Crystal	Symmetry	Method	Remark	Elastic Debye temperature [K]
Ti4CdAu	Pmmn	r2SCAN	doubtful: it relaxed to a cell whose proportions differ from the given one's by over 8%	284.7
tetragonal NbZn2Ge	P4/mmm, #123	PBEsol	-	335.8
orthorhombic TiWCo5Pt	Pmm2, #25	HSE06	-	515.1
rhombohedral Ba2BiI	R-3m, #166	r2SCAN	-	137.3
orthorhombic Ru3CuPtNi7	Pmmm, #47	PBEsol	-	437.2
InGa3AlSb5	Cm	PET-MAD-S 1.6 (machine-learned potential)	-	234.6
hexagonal titanium monosulphide	P63/mmc, #194	PBEsol	-	645.9
Ge10SiC	Cm	PET-OMAD-S (machine-learned potential)	-	352.7
rhombohedral Mg2LaSbO6	R3, #146	r2SCAN	-	500.6
orthorhombic CdBe3S3Se	Pmm2, #25	PBEsol	-	429.8
ScTiTaO6	P-31c	PBEsol	-	575.9
tetragonal V4Fe2NiPtSn4	I-4, #82	PBEsol	-	311.4